Simulation summary

Compound & Symmetry & Theory & Incompressibility [GPa] \\
\hline
Sc4Ni2Hg5 & P2/m & DFT (r2SCAN) & 82 \\
CaAuBi intermetallic & P6$_{3}$mc & r2SCAN+rVV10 & 60 \\
L12 TaRh$_{3}$ & - & DFT (r2SCAN) & 287 \\
Ta$_{3}$V$_{7}$Si$_{6}$ (tantalum vanadium silicide) & Cm & DFT (PBEsol) & 213 \\
BaNi$_{2}$Zn intermetallic & Pmma & DFT (r2SCAN) & 44 \\
PrNiSb & P63/mmc & DFT (r2SCAN) & 92 \\
L21 Pd$_{2}$TiIn & - & DFT (r2SCAN) & 158 \\
Nb8Rh23Bi & P4/mmm & DFT (r2SCAN) & 259 \\